1. V_Si near the nitrided SiO2/4H-SiC interface on the polar faces, 3.8 Å into the 4H-SiC from interface 2, the C face, (000-1), of 4H-SiC against nitrided SiO2, at a site bonded to 4 C: HISS (remark: one site in one model; the defect moves or rebonds away from this site; its rebonding leaves an atom further out short of a bond; the same calculation in HSE06 missed its lab check) disproportionation energy U_eff for 2 D^q → D^(q+1) + D^(q−1), q = +1 1.19 eV, disproportionation energy U_eff for 2 D^q → D^(q+1) + D^(q−1), q = 0 -0.67 eV
2. N on O's site in amorphous In-Zn oxide (In:Zn = 1:2), at an O site originally bonded to Zn at 1.94 Å, In at 2.17 Å, In at 2.17 Å, Zn at 2.32 Å: HSE06 (relaxed in HSE06) (remark: a learned potential made the glass; not checked against measurements, and a related check on crystals missed; one site in one model; includes a lasting rearrangement of the glass) effective electron correlation energy (U) 0.62 eV
3. amorphous indium zinc oxide (In:Zn = 1:3 in atomic ratio) with interstitial oxygen, site hosting a peroxo group at defect charge 0, one O having Zn neighbors at 1.98 and 2.00 Å, its partner Zn at 1.99 Å and In at 2.14 Å: HSE06 (relaxed in HSE06) (remark: a learned potential made the glass; not checked against measurements, and a related check on crystals missed; one site in one model; includes a lasting rearrangement of the glass) effective electron correlation energy (U) -1.02 eV
4. near-interface V_Al in a pseudomorphic Al0.5Ga0.5N/GaN(0001) heterostructure, 3.5-Å depth in Al0.5Ga0.5N relative to interface 2, where Al0.5Ga0.5N meets the (000-1) N-face of GaN, 4 bonds to N: HISS (remark: one site in one model; the same calculation in HSE06 missed its lab check) disproportionation energy U_eff for 2 D^q → D^(q+1) + D^(q−1), q = -1 0.64 eV, disproportionation energy U_eff for 2 D^q → D^(q+1) + D^(q−1), q = -2 0.34 eV
5. interstitial-type O defect near the boundary of non-crystalline HfO2 on non-crystalline Al2O3, amorphous Al2O3 layer, 0.9 Å away from interface 2, bonded to 2 oxygen when the charge is +2, and to 2 aluminum and 2 hafnium when it is -2: r2SCAN (remark: one site in one model; includes a wider rearrangement of the stack; the defect moves or rebonds away from this site; not converged with the cell's size; the same calculation in HSE06 missed its lab check) disproportionation energy U_eff for 2 D^q → D^(q+1) + D^(q−1), q = -1 -0.12 eV
6. Ga vacancy near the interface of a HfO2 layer on a GaAs(110) substrate, interface 2 (HfO2 at the lower (110) face of GaAs), 1.1 Å into GaAs, bonded to 3 As + 1 O: r2SCAN (remark: one site in one model; the defect moves or rebonds away from this site; the same calculation in HSE06 missed its lab check) disproportionation energy U_eff for 2 D^q → D^(q+1) + D^(q−1), q = 0 0.27 eV
7. Sn on Ga's site near the interface of amorphous HfO2 on amorphous InGa3Zn2O8, 0.4 Å into the amorphous InGa3Zn2O8 from interface 2, at a site bonded to 4 O: TASK (remark: one site in one model; not converged with the cell's size; the same calculation in HSE06 missed its lab check) disproportionation energy U_eff for 2 D^q → D^(q+1) + D^(q−1), q = 0 -0.53 eV
8. interstitial-type O defect near the boundary of non-crystalline ZrO2 on non-crystalline Al2O3, 5.3 Å from interface 1 in a-ZrO2, bonded to 3 Zr for q = +2 and to 3 Zr for q = -2: HISS (remark: one site in one model; the defect moves or rebonds away from this site; not converged with the cell's size; its depth differs with its charge; the same calculation in HSE06 missed its lab check) disproportionation energy U_eff for 2 D^q → D^(q+1) + D^(q−1), q = +1 -0.45 eV
9. near-interface O vacancy in a-SiO2/β-Ga2O3(-201), at a depth of 3.0 Å in amorphous SiO2 from interface 1, 2-fold coordinated by Si: HISS (remark: one site in one model; not converged with the cell's size; the same calculation in HSE06 missed its lab check) disproportionation energy U_eff for 2 D^q → D^(q+1) + D^(q−1), q = +1 -2.75 eV
10. near-interface O vacancy at the nitrided SiO2/Si(001) interface, at a depth of 4.0 Å in amorphous SiO2 from interface 1, 2-fold coordinated by Si: HSE06 (remark: one site in one model; this method missed its lab check) disproportionation energy U_eff for 2 D^q → D^(q+1) + D^(q−1), q = +1 -1.90 eV
11. interstitial hydrogen close to the interface between HfO2 and GaN(0001), in a-HfO2, 4.6 Å from interface 2 with the N face (000-1) of GaN, relaxed with 1 O bond(s) at charge +1 and 3 Hf bond(s) at charge -1: r2SCAN (remark: one site in one model; the H stays a proton, with its electrons on the stack's own atoms; the same calculation in HSE06 missed its lab check) disproportionation energy U_eff for 2 D^q → D^(q+1) + D^(q−1), q = 0 -2.41 eV
12. N-on-O substitutional defect near the amorphous HfO2/amorphous InGaZn4O7 heterointerface, 0.8 Å from interface 2 in a-InGaZn4O7, coordinated by 1 Hf, 1 In and 2 Zn: r2SCAN (remark: one site in one model; includes a wider rearrangement of the stack; the same calculation in HSE06 missed its lab check) disproportionation energy U_eff for 2 D^q → D^(q+1) + D^(q−1), q = 0 -0.42 eV
13. substitutional C on the Si site near the Al2O3/4H-SiC(0001) interface, SiC side of interface 2 between C-face 4H-SiC(000-1) and Al2O3, depth 0.6 Å, site with bonds to 4 C: r2SCAN (remark: one site in one model; includes a wider rearrangement of the stack; the same calculation in HSE06 missed its lab check) disproportionation energy U_eff for 2 D^q → D^(q+1) + D^(q−1), q = +1 0.27 eV, disproportionation energy U_eff for 2 D^q → D^(q+1) + D^(q−1), q = 0 -0.79 eV
14. V_Si near the interface of HfO2-capped SiO2 on Si(110), 4.4 Å into the Si from interface 4, the lower (110) face of Si against SiO2, at a site bonded to 4 Si: r2SCAN (remark: one site in one model; a nearby site is lower; a lower state of another sort isn't counted; a broken-symmetry spin state; the same calculation in HSE06 missed its lab check) disproportionation energy U_eff for 2 D^q → D^(q+1) + D^(q−1), q = 0 0.57 eV, disproportionation energy U_eff for 2 D^q → D^(q+1) + D^(q−1), q = -1 0.34 eV
15. Ga vacancy near the interface of SiO2 on the polar faces of Al0.25Ga0.75N, 3.9 Å into Al0.25Ga0.75N from interface 2, N-polarity (000-1) face of Al0.25Ga0.75N touching SiO2, 4 bonds to N: HISS (remark: one site in one model; a broken-symmetry spin state; the same calculation in HSE06 missed its lab check) disproportionation energy U_eff for 2 D^q → D^(q+1) + D^(q−1), q = 0 0.36 eV
16. interstitial O near the interface of amorphous HfO2 on amorphous In3GaZn2O8, 0.5 Å into the amorphous In3GaZn2O8 from interface 2, bonded to 1 Hf + 1 O + 2 Zn at charge 0, bonded to 2 Hf + 1 Zn at charge -2: TASK (remark: one site in one model; includes a wider rearrangement of the stack; the defect moves or rebonds away from this site; the same calculation in HSE06 missed its lab check) disproportionation energy U_eff for 2 D^q → D^(q+1) + D^(q−1), q = -1 -0.82 eV